## B2 Ba1 Mn1 O6 (space group R-3c, rhombohedral)
PBE+U results
magnetization M: 0.30 Bohr magnetons per atom